| Compound | Space group | Theory | Calculated Eg,dir − Eg (GLLB-SC) [eV] |
|---|---|---|---|
| Na2As2SeS3 | P1 | GLLB-SC | 0.00 |